Computed values

| formula | space group | functional | remark | energy of formation [eV per atom] | experiment |
|---|---|---|---|---|---|
| Ni2GeSi | P21/m | SCAN | doubtful: it includes the strain energy of another functional's geometry | -0.43 | - |
| Zr2Nb3C2N3 | Cm | PET-OMAD-S (machine-learned potential) | - | -1.21 | - |
| CdTe (cadmium telluride) | P63mc | PBEsol | - | -0.38 | CdTe (F-43m): formation enthalpy -24.3 kcal/mol (298 K) |
| LaLuO3 (lanthanum lutetium oxide) | P3m1 | WC | - | -3.66 | - |
| TaTi2VO8 | Pmmm | PBEsol | - | -2.87 | - |
| CsAgPb2Br6 | P4/mmm | PBE | doubtful: it includes the strain energy of another functional's geometry | -0.87 | - |
| MoGeSi | P4/mmm | PBE | doubtful: it includes the strain energy of another functional's geometry | -0.28 | - |
| Cs4TiSnCl12 | P4/mmm | PBEsol | - | -1.78 | - |
| Ca2CdSnF8 | P4mm | LDA | doubtful: it includes the strain energy of another functional's geometry | -3.09 | - |
| SiGe5N8 | Pm | MACE-MPA-0 (machine-learned potential) | - | -0.28 | - |
| Ir2RuPtSi8 | Pmm2 | revPBE | doubtful: it includes the strain energy of another functional's geometry | -0.41 | - |
| ZrTi3Si4 | Pmmm | PBEsol | - | -0.61 | - |
| TaNbP2 | Pm | PBEsol | - | -0.45 | - |
| KMgAs | P4/nmm | RPBE | - | -0.66 | - |
| Zr3Ga2 | P4/mbm | PBE | - | -0.55 | - |
| Ta2O5 (tantalum pentoxide) | Pbam | r2SCAN | - | -3.00 | Ta2O5 (β, orthorhombic): formation enthalpy -2047.3 kJ/mol |
| HfAgGe | I4/mmm | PET-MAD-S 1.6 (machine-learned potential) | - | -0.42 | - |
| VMoSe3S | P3m1 | r2SCAN+rVV10 | doubtful: it includes the strain energy of another functional's geometry | -0.86 | - |
| Ni4GeSi3 | Pm | r2SCAN+rVV10 | doubtful: it includes the strain energy of another functional's geometry | -0.43 | - |
| Sr3HfZrO7 | I4mm | WC | doubtful: it includes the strain energy of another functional's geometry | -3.41 | - |
| SnPbHf2O6 | Amm2 | PBE | doubtful: it includes the strain energy of another functional's geometry | -2.47 | - |
| HfTi3O8 | Pmmm | PBEsol | - | -3.23 | - |
| TiIrCo2Si4 | Pm | LDA | doubtful: it includes the strain energy of another functional's geometry | -0.50 | - |
| Mn2NCl | P3m1 | PBEsol | doubtful | -0.41 | - |